Crystal  Space group  Functional  C33 [GPa]  C44 [GPa]  ν_VRH  Polycrystalline P-wave velocity [km s⁻¹]  S-wave velocity of the polycrystalline material [km s⁻¹]  Elastic Debye temperature θ_D [K]
TaS4  P4/mcc  DFT (PBEsol)  179.1  43.53  0.200  5.152  3.155  393.7